Calculated properties

Compound, Symmetry, System, observed, Method, Remark, Result
Sc2GaAlO6, R3, "Ge dopant on a Ga site, 1/4 substitution", -, revPBE, -, total spin magnetic moment of the cell 0.999 Bohr magnetons; max. atomic spin moment ms 0.306 Bohr magnetons
FeNi4, C2/m, "Ag dopant on a Ni site, 1/24 substitution", -, PET-OMat-S (machine-learned potential), -, substitutional energy 1.16 eV
(100)-oriented theta-aluminum oxide surface, -, 17.4 Å thick, "bulk Al2O3 (α (corundum), R-3c): band gap 9.0 eV (approximate value)", GLLB-SC, -, computed minimum direct energy gap 8.040 eV
corundum-type titanium sesquioxide, R-3c, -, -, DFT-LDA, -, "near-Fermi-level density of states (DOS, window half-width ≈ 0.4 eV) 0.501 states/eV per atom"
In2SeS, P63mc, "2D slab, 1-layer-thick film", -, r2SCAN meta-GGA, -, harmonic mean of the directional hole effective masses 3.902 m_e
(110)-oriented NaLiO4 surface, P2/m, 7.6 Å thick, -, DFT (PBEsol), -, work function Φ 4.80 eV
ZnCd3Se4O12, P-1, -, -, r2SCAN meta-GGA, -, computed bandgap 3.82 eV
Ru2Ni, P-3m1, -, -, DFT (PBEsol), -, length of lattice vector a 2.631 angstrom; cell parameter along the c axis 6.296 angstrom
Sb4Se3S3, P2/m, -, -, PBE+D3(BJ), -, K0 39 GPa
(110)-oriented ditantalum nitride surface, I41/amd, 6.2 Å thick, -, DFT (PBEsol), -, work function Φ 3.75 eV
SnSiO4, P21, "neutral vacancy on the O sublattice (site 2 of 4), 24-atom host supercell, chemical potentials taken from the elemental phases", -, vdW-DF, doubtful: it includes the strain energy of another functional's geometry, defect formation energy 3.23 eV
WVS4, C2/m, -, -, optB88-vdW, doubtful: it includes the strain energy of another functional's geometry, formation energy -1.09 eV per atom
(001)-oriented Al2SiO5 surface, Cmcm, 9.1 Å thick, -, PET-MAD-S 1.6+D3(BJ) (machine-learned potential), -, γ_surf 1.59 J m-2
(11-20)-oriented PtAgCu3 surface, R3m, 6.8 Å thick, -, r2SCAN meta-GGA, doubtful: it includes the strain energy of another functional's geometry, γ_surf 1.56 J m-2
alpha′-Ag3In, -, -, -, r2SCAN meta-GGA, doubtful, "near-Fermi-level density of states (DOS, window half-width ≈ 0.4 eV) 0.311 states/eV per atom"
ZrSnS4, P2/m, "P dopant on a S site (next to 2 Sn and 1 Zr), 6.25% P doping", -, PBE+D3(BJ), -, total spin magnetic moment of the cell 0.926 Bohr magnetons; max. atomic spin moment ms 0.259 Bohr magnetons
Pr2Ni2I, P63/mmc, -, -, HSEsol, -, max. atomic spin moment ms 2.177 Bohr magnetons
LuCoTeSe, P3m1, -, -, DFT-LDA, -, formation energy -0.84 eV per atom
TiTaGe2Si2, C2, -, -, DFT (PBEsol), -, atomic volume 14.9 Å³ per atom
Sn4TeSSe2, -, 2D slab, -, DFT-LDA, -, electron affinity 3.75 eV
NiZnSn2, P-3m1, "(10-10) surface, 10.8 Å film", -, DFT (PBEsol), -, γ_surf 0.95 J m-2
(110)-oriented palladium surface, Fm-3m, 11.1 Å thick, "Pd (fcc, Fm-3m): mean surface energy 2.1 J/m²", MEAM (force field), -, γ_surf 1.73 J m-2
(11-20)-oriented NaSbTe2 surface, R-3m, 10.9 Å thick, -, PBE+D3(BJ), -, electron affinity 3.95 eV
zinc blende cadmium(II) oxide, -, "neutral vacancy on the Cd sublattice, 32 atoms/cell", -, DFT (PBEsol), "doubtful: the moment doesn't fit the electron count, so bands are partly filled on this k-mesh", total spin magnetic moment of the cell 1.767 Bohr magnetons; max. atomic spin moment ms 0.212 Bohr magnetons